First-principles data

1. TaNb2Co9 in R-3m: r²SCAN nearest-neighbour spacing d(Co–Co) 2.43 Å, Nb–Co nearest-neighbor distance 2.55 Å, Ta–Co nearest-neighbor distance 2.57 Å
2. TmRh2Ge2 in I4/mmm: r²SCAN absorption cross section per particle volume (C_abs/V) for a small sphere immersed in water, 400 to 700 nm 20 μm²/μm³, absorption cross section per particle volume (C_abs/V) for a small sphere immersed in water, 700 to 1350 nm 5.2 μm²/μm³
3. C5H6ClCrNO3 in Cc: r2SCAN+rVV10 N–H nearest-neighbor distance 1.03 Å, H–C nearest-neighbor distance 1.08 Å, Cr–O nearest-neighbor distance 1.59 Å, Cr–Cl nearest-neighbor distance 2.17 Å
4. CoIrRuV in Pmmm: r²SCAN imaginary dielectric function ε2 (interband only) at 0.5 eV 87, imaginary dielectric function ε2 (interband only) at 0.75 eV 73, imaginary dielectric function ε2 (interband only) at 1 eV 69, imaginary dielectric function ε2 (interband only) at 1.25 eV 66, imaginary dielectric function ε2 (interband only) at 1.5 eV 60, imaginary dielectric function ε2 (interband only) at 2 eV 48
5. Ag2InSe2S in Cc: r2SCAN+rVV10 mean Bader charge on silver atoms 0.40 e, mean Bader charge on indium atoms 1.17 e, mean Bader charge on selenium atoms -0.62 e, mean Bader charge on sulfur atoms -0.73 e
6. Ir3Zn8 in C2/m: r²SCAN wavelength of the dip in reflectivity 410 nm, reflectance at the dip minimum 38 %
7. sarcopside ferrous phosphate in P21/c: r2SCAN+U electron DOS effective mass 18 m_e, effective density of states in the conduction band at 300 K 1.8e+21 cm⁻³, spacing of the two lowest conduction bands in the spin channel of the CBM 0.00 eV, energy of the opposite-spin conduction band minimum above the CBM 0.03 eV, effective hole mass for density of states calculations 23 m_e, effective density of states in the valence band at 300 K 2.8e+21 cm⁻³
8. In3La2Zn2 in Cmcm: r²SCAN imaginary dielectric function ε2 (interband only) at 3 eV 11, imaginary dielectric function ε2 (interband only) at 5 eV 7.4
9. FeMn3Se6 in R3: r²SCAN Mn 3d projected DOS at the Fermi level (states/eV per Mn atom) 0.21, Fe 3d projected DOS at the Fermi level (states/eV per Fe atom) 0.63, Se 4p projected DOS at the Fermi level (states/eV per Se atom) 0.32
10. Cl10LiNb2OTe4 in P1: r2SCAN+rVV10 Nb 4d projected DOS at the Fermi level (states/eV per Nb atom) 0.94, O 2p projected DOS at the Fermi level (states/eV per O atom) 0.004, Te 5s projected DOS at the Fermi level (states/eV per Te atom) 0.003, Te 5p projected DOS at the Fermi level (states/eV per Te atom) 0.35, Cl 3p projected DOS at the Fermi level (states/eV per Cl atom) 0.061
11. Cl6K2MnZn in R-3: r2SCAN+U VB1–VB2 splitting in the spin channel of the VBM 0.38 eV
12. Ir2Te6V in C2/m: r²SCAN Ir–Te nearest-neighbor distance 2.64 Å, V–Te nearest-neighbor distance 2.70 Å
13. C13H10Cl5NO in P-1: r2SCAN+rVV10 E_form -0.16 eV/atom
14. Cl3FrPb in P4/mbm: r2SCAN+rVV10 mn* parallel to the (001) plane 1.0 m_e, electron effective mass along c 0.13 m_e
15. PtSc2 in Pnma: r²SCAN ωp 2.15 eV, vF,rms 1.91 ×10⁵ m/s, ρλ 21.7 ×10⁻¹⁶ Ω m², minimum plasma energy ħω_p 1.62 eV, Drude plasma energy (maximum over directions) 2.50 eV, ρλ product along the best axis 16.5 ×10⁻¹⁶ Ω m²
16. Ru4Si2Y in P42/mnm: r²SCAN imaginary dielectric function ε2 (interband only) at 3 eV 19, imaginary dielectric function ε2 (interband only) at 5 eV 7.2